* monoclinic HfO2, space group P21/c, with Ce substituted on 12.5% of the cation sublattice, in-plane lattice fixed to the polar phase's (001) plane at 0% biaxial strain, most stable orientation of this phase, one Hf28Ce4O64 special quasirandom structure: HSE06 on r2SCAN+rVV10 geometries (remark: not checked against measurements) theoretical bandgap energy (counting any defect levels) 4.05 eV
* unimolecular decomposition TiCl3(OAc)⁻ → Cl⁻ + TiCl2(OAc) in vacuum: ωB97M-V//ωB97X-D3(BJ) (remark: not checked against measurements) ΔE of dissociation at 0 K 2.35 eV
* WOI3 on tetragonal WSi2(112) with Si termination: rev-vdW-DF2 (remark: the surface itself rearranges; some starts fell apart, so it may be short-lived) change in zero-point energy upon adsorption 0.03 eV, Bader charge on the adsorbate (net) -1.66 e, ΔΦ upon adsorption (1 adsorbate per 1.24 nm²) 0.43 eV, top harmonic vibrational frequency of the adsorbed species 656 cm-1
* CH3C(CH3)N(ads) → CH3C(CH2)N(ads) + H(ads) on the Mo(111) surface: rev-vdW-DF2 breaking C-H bond distance at the TS 1.53 Å, transition-state imaginary-mode wavenumber with immobile slab atoms, sign dropped 983 cm-1, net QTAIM charge on the adsorbate in the transition state -1.07 e, ZPE difference between transition state and initial state -0.12 eV
* unimolecular decomposition of BHCl2(g) to BCl2(g) and H(g): CCSD(T)//ωB97X-D3(BJ) (remark: not checked against measurements) D_0 4.46 eV
* amorphous oxide with a metal composition of In:Ga:Zn = 1:3:2, O atom (bonded to 1 In, 1 Ga and 1 Zn; 3.25 Å from the defect) at interstitial H (charge -1; as H on metal; nearest metals Ga at 1.6 Å, Zn at 2.0 Å, Ga at 2.6 Å, Ga at 2.9 Å and Ga at 3.0 Å): r²SCAN (remark: such values missed their lab check; a learned potential made the glass; usually not the lowest form at this charge) ¹⁷O quadrupolar coupling constant C_Q 5.27 MHz, η (EFG) 0.34
* gaseous SbH2(OEt): PBE0-D3(BJ) permanent electric dipole moment 0.95 D, highest occupied molecular orbital eigenvalue, ε_HOMO -7.61 eV, theoretical HOMO–LUMO gap 6.52 eV, zero-point energy (ZPE) 219.2 kJ/mol, standard-state entropy at 298 K 337 J/(mol K), strongest IR band position (harmonic) 1907 cm-1
* octafluorocyclobutane adsorbed on Ir(111), with a quarter layer of O in fcc hollows (2×2), coverage 0.98 per nm², intact: r2SCAN+rVV10 Bader charge on the adsorbate (net, positive for electron loss) -0.04 e, work function shift upon adsorption -0.06 eV